DFT results

Within DFT-r2SCAN, B2 CoTi (space group Pm3̄m) (300 K) is found to have a median free path of the heat carriers of 49 nm, a median group velocity v_g of the heat carriers of 2.7 km/s and a median relaxation time τ of the heat carriers of 18 ps.

Within r²SCAN+rVV10, Ca3AsP (space group P21/c) (at 600 K) is found to have a median free path of the heat carriers of 9.6 nm, a median group velocity v_g of the heat carriers of 2.6 km/s and a median relaxation time τ of the heat carriers of 3.5 ps.

Mg₂NiO₃ (space group C2/m) (600 K) was studied in r²SCAN+U, where its median free path of the heat carriers equals 33 nm, its median group velocity v_g of the heat carriers equals 4.9 km/s and its median relaxation time τ of the heat carriers equals 5.5 ps.

Mo₂O₁₂Y₅ (space group Pmn2₁) (600 K) was studied in r²SCAN+U, where its median free path of the heat carriers equals 23 nm, its median group velocity v_g of the heat carriers equals 3.5 km/s and its median relaxation time τ of the heat carriers equals 6.0 ps.